Calculated properties

strontium magnesium tin germanide SrMg₂SnGe (I4mm), (1+1) SL by DFT (r2SCAN) => N(E) within ~0.4 eV of EF 0.311 states/eV per atom
intermetallic TiMo (Pmmm), (1+1) SL by DFT (PBEsol) => N(E) within ~0.4 eV of EF 1.198 states/eV per atom
B2 RhGa (Pm-3m) by MS2 => N(E) within ~0.4 eV of EF 0.422 states/eV per atom
intermetallic TiTcNiAl (F4̄3m) by DFT (PBEsol) (remark: doubtful: the average over energy may be far from the value at the Fermi level itself, and can even change the other way) => N(E) within ~0.4 eV of EF 0.415 states/eV per atom
BaCoRhP2 (I-4m2) by AM05 => N(E) within ~0.4 eV of EF 0.749 states/eV per atom
nickel palladium silicide NiPdSi (P4/nmm) by DFT (r2SCAN) => N(E) within ~0.4 eV of EF 0.167 states/eV per atom
CeSeCl (P4/nmm) by BEEF-vdW => N(E) within ~0.4 eV of EF 1.535 states/eV per atom, spin polarization near the Fermi level 96.96 %, largest local magnetic moment (spin contribution) 0.987 μB
intermetallic Ti₂CrWMn₂ (P4mm), (1+1) SL by DFT-LDA => N(E) within ~0.4 eV of EF 0.632 states/eV per atom
Ti₂Fe₂Ni₂GaAl (P4̄m2) by DFT (r2SCAN) => N(E) within ~0.4 eV of EF 0.437 states/eV per atom, spin polarization near the Fermi level 53.65 %, largest local magnetic moment (spin contribution) 1.125 μB
BaMg2Pt (Cmcm) by OFR2 => N(E) within ~0.4 eV of EF 0.548 states/eV per atom
intermetallic HfTiFe₄Al₂ (P4/nmm), (2+2) SL by DFT (r2SCAN) => N(E) within ~0.4 eV of EF 0.799 states/eV per atom, spin polarization near the Fermi level -76.05 %, largest local magnetic moment (spin contribution) 0.968 μB
iron cobalt silicide FeCoSi (Pnma) by optPBE-vdW => N(E) within ~0.4 eV of EF 1.000 states/eV per atom, spin polarization near the Fermi level -40.94 %, largest local magnetic moment (spin contribution) 1.836 μB
rock salt ScN (Fm3̄m) by vdW-DF-cx => N(E) within ~0.4 eV of EF 0.039 states/eV per atom, Hill-averaged shear modulus GH 166.7 GPa, Young's modulus (Voigt–Reuss–Hill average) 394.9 GPa, stiffness matrix element C11 424.2 GPa, stiffness matrix element C12 100.7 GPa, stiffness matrix element C44 170.1 GPa
Zr₃Ti₃CN₂ (P3̄1m), (2+2) SL by DFT (r2SCAN) => N(E) within ~0.4 eV of EF 0.697 states/eV per atom, spin polarization near the Fermi level -4.49 %, largest local magnetic moment (spin contribution) 0.121 μB
Y2Ni2Au (Cmmm) by TM => N(E) within ~0.4 eV of EF 0.757 states/eV per atom
titanium vanadium boride TiVB₂ (Amm2), (3+3) SL by DFT (PBEsol) => N(E) within ~0.4 eV of EF 0.469 states/eV per atom
AlSb (P63/mmc) by hybrid DFT (HSE06) => N(E) within ~0.4 eV of EF 0.279 states/eV per atom
α-Pt₂Si by DFT-LDA => N(E) within ~0.4 eV of EF 0.276 states/eV per atom
zirconium nickel gold silicide ZrNiAuSi₂ (I4̄m2) by WC => N(E) within ~0.4 eV of EF 0.385 states/eV per atom
intermetallic Nb₂WAl (P4/mmm) by hybrid DFT (HSE06) => N(E) within ~0.4 eV of EF 0.489 states/eV per atom
Co2Cu3Pd3 (Pmmn), 2 + 2 superlattice by HISS => N(E) within ~0.4 eV of EF 0.270 states/eV per atom, spin polarization near the Fermi level -15.62 %, largest local magnetic moment (spin contribution) 2.635 μB
MnCu₂Ag₂ZnAl₂ (P4mm), (1+1) SL by DFT (PBEsol) => N(E) within ~0.4 eV of EF 0.366 states/eV per atom, spin polarization near the Fermi level -23.30 %, largest local magnetic moment (spin contribution) 3.388 μB
intermetallic Hf₂Fe₇ (C2/m) by DFT (r2SCAN) => N(E) within ~0.4 eV of EF 0.577 states/eV per atom, spin polarization near the Fermi level -19.70 %, largest local magnetic moment (spin contribution) 2.526 μB
Y₂Si₃Ge₃ (Amm2), (1+1) SL by MS2 => N(E) within ~0.4 eV of EF 0.317 states/eV per atom